Simulation summary

According to PBEsol+DMFT, orthorhombic Pt4RhCo (No. 65) (periodic 1/1 multilayer) has a largest long-lived d-shell local moment in the paramagnetic state of 1.692 μ_B, a maximum instantaneous local moment of a d shell of 1.975 μ_B and a quasiparticle mass renormalisation of 2.446.